At the PBEsol level, the (001) surface of MnSb2 (Pa-3) (12.9 Å film) shows an average nearest-neighbor distance of 2.615 Å, a vertical distance between the film's topmost and bottommost nuclei of 10.03 Å and a min. internuclear distance of 2.544 Å.